tungsten diselenide, Se PKA, 2H, PKA with 3 W neighbours, 150 atoms, T = 0 K, r2SCAN+rVV10 lattice, ≈3° from the reverse of one bond vector, 98° from the closest bond vector, θc = 133°, passing 2.3 Å from the Se atom 3.0 Å ahead, one run with E_PKA = 10.9 eV by r2SCAN meta-GGA (remark: not checked against measurements) → potential energy over the perfect crystal's (at the trajectory's highest frame) 9.54 eV
boron nitride, B PKA, hexagonal BN structure, atom with 3 N neighbours, 192 atoms at 0 K, lattice from r2SCAN+rVV10, recoil direction [-1 0.31 0.69 0.57] (47° from a bond), passing 0.8 Å from the N atom 4.0 Å along the path, one run with a 42.8 eV recoil by r2SCAN molecular dynamics → potential energy over the perfect crystal's (at 257.78 fs) 23.81 eV
antimony telluride, Sb PKA, tetradymite structure, 6-fold coordinated by Te, 140-atom supercell at 0 K, r2SCAN+rVV10 lattice constants, recoil ~3° from [10-10] and 42° from a bond direction, impact parameter 2.1 Å with the Te atom 2.4 Å ahead, single trajectory at 9.95 eV recoil energy by r2SCAN molecular dynamics → potential energy over the perfect crystal's (at 860.38 fs) 4.69 eV